1. hexagonal Ca2Tl (P6_3/mmc, no. 194), wavelength: 300, thickness: 10: r²SCAN, for the best-conducting or the mean polarisation (remark: above a zero of ε1 at 0.74 eV that is too damped to count) lowest plasmon energy for the most conductive or the average polarisation 10.07 eV
2. orthorhombic HfTa15O35 (Amm2, no. 38), wavelength: 633, thickness: 10: PBEsol, for the best-conducting or the mean polarisation lowest plasmon energy for the most conductive or the average polarisation 1.98 eV